{"formula": "bare TiN(100) surface", "case": "reaction [C6H6N]* + TiI4 → I* + [C6H6N]TiI3* at a full inhibitor layer of aniline (bound by aniline → C6H6N* + ½ H2; 4.5 per nm²), less one molecule per cell,, 1.78 nm² surface unit cell", "xc": "r2SCAN+rVV10", "transition-state Ti–N distance (reacting atoms) [angstrom]": 3.48, "transition-state I-Ti distance of the reacting pairs, shorter of the two [angstrom]": 2.66, "d_long(I-Ti) of the reacting pairs at the TS [angstrom]": 3.47}